First-principles data

HISS+SOC gives the HfTlS2F(010) surface [P21/m, no. 11] (film 12.7 angstroms in thickness) an EA of 3.91 eV. SevenNet-l3i5 (machine-learned potential) predicts that a Bi atom occupying a Ge lattice site (site 1 of 3) in BaSi2-type barium digermanide (1/32 substitution) has a substitutional energy of 0.26 eV.